Calculated properties

When a neutral Sn-on-Ge antisite defect (SnGe) (site 3 of 7) in SnGe7 [Pmm2] (supercell size: 32 atoms, chemical potential limit: Sn-rich) is calculated with DFT (LDA) (remark: doubtful: it includes the strain energy of another functional's geometry), the formation enthalpy is -0.02 eV. When the neutral O vacancy (VO) (next to 2 Ge and 1 Sn) in SnGeO4 [Cmmm] (24-atom supercell, referenced to the pure elements) is calculated with SevenNet-l3i5+D3(BJ) (machine-learned potential), the formation enthalpy is 3.69 eV. When a neutral S-on-Mo antisite defect (SMo) in NbMo2TaS8 [P-6m2] (36-atom supercell, referenced to the pure elements) is calculated with DFT (LDA) (remark: doubtful: it includes the strain energy of another functional's geometry), the formation enthalpy is 5.19 eV. When the neutral W vacancy (VW) (site 2 of 3) in NbW3S8 [Pmm2] (24-atom supercell, referenced to the pure elements) is calculated with MACE-MPA-0 (machine-learned potential) (remark: doubtful: it includes the strain energy of another functional's geometry), the formation enthalpy is 4.39 eV. We ran DFT-PBEsol on a neutral Hf-on-Zr antisite in Sr2HfZrO6 [Pmna] (40-atom cell, from the pure elements) (remark: doubtful) and found that its formation enthalpy is -0.46 eV. When a neutral Si-on-Ge antisite defect (SiGe) (site 7 of 11) in Ge11Si [P3m1] (supercell size: 36 atoms, chemical potential limit: Ge-rich) is calculated with DFT-PBE (remark: doubtful: it includes the strain energy of another functional's geometry), the formation enthalpy is -0.23 eV. When a neutral Sn-on-Ge antisite defect (SnGe) in Sn2GeSi [R3m] (28-atom supercell, referenced to the pure elements) is calculated with PBE+D3 (remark: doubtful: it includes the strain energy of another functional's geometry), the formation enthalpy is 0.28 eV. When a neutral C vacancy in rock-salt ZrC [Fm-3m] (32-atom cell, C-rich) is calculated with optB86b-vdW (remark: doubtful: it includes the strain energy of another functional's geometry), the formation enthalpy is 1.37 eV. When the neutral Te vacancy (VTe) (next to 3 Nb) in NbWTe4 [P-6m2] (24-atom supercell, referenced to the pure elements) is calculated with PET-OMAD-S (machine-learned potential) (remark: doubtful: it includes the strain energy of another functional's geometry), the formation enthalpy is 2.45 eV. When a neutral O vacancy in Cu2O [R-3m] (24-atom cell, O-rich) is calculated with MACE-MPA-0 (machine-learned potential), the formation enthalpy is 2.65 eV. We ran DFT-PBEsol on the neutral N vacancy (VN) (site 2 of 2) in YSc2Al3N6 [C2/m] (36-atom supercell, referenced to the pure elements) and found that its formation enthalpy is 3.74 eV. When a neutral Se-on-S antisite defect (SeS) (site 3 of 3) in In4S5Se [C2] (40-atom supercell, referenced to the pure elements) is calculated with DFT (LDA), the formation enthalpy is 0.39 eV. When a neutral As-on-Al antisite defect (AsAl) in GaAl3As3Sb [R3m] (32-atom supercell, referenced to the pure elements) is calculated with DFT-r2SCAN, the formation enthalpy is 2.27 eV. We ran DFT-PBEsol on the neutral H vacancy (VH) in tetragonal hafnium dihydride (supercell size: 24 atoms, chemical potential limit: H-rich) and found that its formation enthalpy is 0.80 eV. We ran DFT-PBE on the neutral In vacancy (VIn) (next to 3 As and 1 P) in In4GaP3As2 [Cm] (30-atom supercell, referenced to the pure elements) (remark: doubtful) and found that its formation enthalpy is 3.29 eV. We ran DFT-PBE on a neutral native Si interstitial (Si(i)) in barium disilicide (BaSi2) [P6/mmm] (supercell size: 36 atoms, chemical potential limit: Ba-rich) (remark: doubtful: it includes the strain energy of another functional's geometry) and found that its formation enthalpy is 4.49 eV. We ran DFT (LDA) on a neutral H interstitial (H(i)) in HfTiS2Se2 [P-3m1] (24-atom supercell, referenced to the pure elements) (remark: doubtful: it includes the strain energy of another functional's geometry) and found that its formation enthalpy is -0.10 eV. We ran DFT-r2SCAN on a neutral native N interstitial (N(i)) in HfZrCN [P4/mmm] (32-atom supercell, referenced to the pure elements) and found that its formation enthalpy is 2.93 eV. When a neutral Br vacancy in a sheet of CaBr2 (36-atom cell, Br-rich) is calculated with SevenNet-0 (machine-learned potential), the formation enthalpy is 2.76 eV. We ran MACE-MPA-0+D3(BJ) (machine-learned potential) on the neutral Al vacancy (VAl) (site 2 of 2) in InAl2Sb3 [P3m1] (24-atom supercell, referenced to the pure elements) and found that its formation enthalpy is 1.47 eV. We ran r2SCAN+D3(BJ)-ATM on the neutral Te vacancy (VTe) (site 2 of 2) in Cd2Zn3S3Te2 [R3m] (30-atom supercell, referenced to the pure elements) (remark: doubtful: it includes the strain energy of another functional's geometry) and found that its formation enthalpy is 3.35 eV. We ran MACE-MPA-0 (machine-learned potential) on the neutral Sr vacancy (VSr) in Sr2LaRuO6 [R-3] (30-atom supercell, referenced to the pure elements) (remark: not the ground state) and found that its formation enthalpy is 5.77 eV. We ran DFT-PBE on a neutral Zn vacancy (site 1 of 2) in Cd3HgZn2Se6 [P3m1] (36-atom cell, from the pure elements) and found that its formation enthalpy is 3.00 eV. When the neutral C vacancy (VC) (next to 6 Ti) in TiHfCN [R3m] (32-atom supercell, referenced to the pure elements) is calculated with PET-OMat-S (machine-learned potential), the formation enthalpy is 1.19 eV.